Compound & Symmetry & Case & Functional & Result \\
\hline
Sc$_3$Rh$_2$Au$_2$ (107) & I4/mmm & - & r²SCAN & work function 4.0 eV \\
Pr$_2$Ti$_3$O$_9$ & C2 & - & r²SCAN & density 5.46 g/cm^3; formation energy with respect to competing phases 37 meV atom⁻¹ \\
Y$_6$Pt$_7$Ag & R-3 & - & MS2 & average volume per atom 20 Å³/atom \\
Ca$_2$BiI & R-3m & - & r2SCAN+rVV10 & computed band gap 1.3 eV \\
Na$_3$Zn$_4$InF$_{12}$ & R3 & - & derived from HSE06, and from the study of self-trapping (r2SCAN+rVV10, with the carrier's self-interaction removed), with any spin-orbit correction & computed band gap (including any spin-orbit correction) minus the self-trapped hole level depth 1.54 eV \\
YNi4Ge & P-6m2 & (11-21) surface & r²SCAN & r2SCAN-calculated energy of nondissociative adsorption of NH$_3$ -1.19 eV \\
Li$_5$InTe$_3$ & Pnma & - & r2SCAN+rVV10 & net spin moment 0.0 μB/atom \\
SrLaAlGeO$_6$ & R3 & - & r²SCAN & computed band gap 4.2 eV \\